Computed values

formula & symmetry & system & method & result \\
\hline
tetragonal Ta$_3$W$_4$ & I4/mmm & - & HISS & near-Fermi-level density of states (DOS, window half-width ≈ 0.4 eV) 0.516 states/eV per atom \\
Pt7Cu & Fm-3m & Ti substituting for Pt (next to 2 Cu and 10 Pt), 1 in 28 & r2SCAN+SOC & near-Fermi-level density of states (DOS, window half-width ≈ 0.4 eV) 0.934 states/eV per atom \\
rhombohedral Zr$_6$InC & R$\bar{3}$ & N substituting for C, site fraction 1/4 & HISS & near-Fermi-level density of states (DOS, window half-width ≈ 0.4 eV) 0.579 states/eV per atom \\
Ba2Mg3Al & R-3m & - & AM05 & near-Fermi-level density of states (DOS, window half-width ≈ 0.4 eV) 0.798 states/eV per atom \\
orthorhombic TaRh$_6$Pt$_5$ & Cmmm & neutral vacancy on the Pt sublattice (site 2 of 3), supercell of 36 atoms & r2SCAN & near-Fermi-level density of states (DOS, window half-width ≈ 0.4 eV) 1.096 states/eV per atom \\
orthorhombic GaAl$_3$N$_2$As$_2$ & Cmm2 & - & HSE06 & near-Fermi-level density of states (DOS, window half-width ≈ 0.4 eV) 0.096 states/eV per atom \\
monoclinic MgPt$_2$Si$_2$ & C2/m & - & HSE06 & near-Fermi-level density of states (DOS, window half-width ≈ 0.4 eV) 0.228 states/eV per atom \\
L12 TiPt$_3$ & - & As substituting for Pt, site fraction 1/24 & r2SCAN+rVV10 & near-Fermi-level density of states (DOS, window half-width ≈ 0.4 eV) 0.787 states/eV per atom \\
tetragonal CaCo$_2$Si$_2$N & I4/mmm & - & optPBE-vdW & near-Fermi-level density of states (DOS, window half-width ≈ 0.4 eV) 0.473 states/eV per atom \\
tetragonal Ta$_3$Mo & I4/mmm & - & LDA & near-Fermi-level density of states (DOS, window half-width ≈ 0.4 eV) 1.085 states/eV per atom \\
Cu5AlP & P4/mmm & As substituting for P, 1 in 4 & LDA & near-Fermi-level density of states (DOS, window half-width ≈ 0.4 eV) 0.302 states/eV per atom \\
hexagonal Hf$_3$Rh$_3$Ni$_2$B & P$\bar{6}$2m & neutral Rh on the Hf site, supercell of 27 atoms & BEEF-vdW & near-Fermi-level density of states (DOS, window half-width ≈ 0.4 eV) 0.481 states/eV per atom \\
rhombohedral SrCa$_8$Pd$_6$ & R$\bar{3}$ & - & rev-vdW-DF2 & near-Fermi-level density of states (DOS, window half-width ≈ 0.4 eV) 0.450 states/eV per atom \\
trigonal Ti$_2$TaNbC$_2$ & P3m1 & - & HSE06 & near-Fermi-level density of states (DOS, window half-width ≈ 0.4 eV) 0.513 states/eV per atom \\
GeSi5C2 & P3m1 & N substituting for C (next to 4 Si), 1 in 8 & MS-PBEl & near-Fermi-level density of states (DOS, window half-width ≈ 0.4 eV) 0.179 states/eV per atom \\
monoclinic La₂Y₂LuP₅ & C2/m & - & TM & near-Fermi-level density of states (DOS, window half-width ≈ 0.4 eV) 0.129 states/eV per atom \\
Ba2Mg4Sn3Bi & P-4m2 & - & BEEF-vdW & near-Fermi-level density of states (DOS, window half-width ≈ 0.4 eV) 0.209 states/eV per atom \\
triclinic La$_6$Sb$_2$AsTe$_3$ & P$\bar{1}$ & neutral Te on the Sb site, supercell of 36 atoms & LDA & near-Fermi-level density of states (DOS, window half-width ≈ 0.4 eV) 0.422 states/eV per atom \\
monoclinic Sr$_4$CaB$_3$PN$_5$ & Pm & large pair separation & HSE06 & near-Fermi-level density of states (DOS, window half-width ≈ 0.4 eV) 0.010 states/eV per atom \\
trigonal AlB$_7$P$_6$As$_2$ & P3m1 & neutral B on the P site (site 1 of 6), supercell of 48 atoms & PBEsol & near-Fermi-level density of states (DOS, window half-width ≈ 0.4 eV) 0.139 states/eV per atom \\
rhombohedral Sr$_3$Ag$_2$ & R$\bar{3}$ & Ba substituting for Sr (14-fold site), dopant: Ba, 11.1% & r2SCAN & near-Fermi-level density of states (DOS, window half-width ≈ 0.4 eV) 0.756 states/eV per atom \\
In3S4 & I41/amd & Zr substituting for In (6-fold site), 1 in 12 & PBEsol & near-Fermi-level density of states (DOS, window half-width ≈ 0.4 eV) 0.390 states/eV per atom \\
tetragonal HfTe & P4/nmm & Mo substituting for Hf, site fraction 1/16 & OFR2 & near-Fermi-level density of states (DOS, window half-width ≈ 0.4 eV) 0.553 states/eV per atom \\
monoclinic Mo$_3$VS$_6$Se$_2$ & Cm & neutral vacancy on the S sublattice (site 6 of 6), supercell of 24 atoms & r2SCAN & near-Fermi-level density of states (DOS, window half-width ≈ 0.4 eV) 0.248 states/eV per atom; near-E$_F$ spin polarization -0.31 %; net spin magnetisation per cell 1.024 Bohr magnetons; maximum spin magnetic moment on a single atom 0.716 Bohr magnetons \\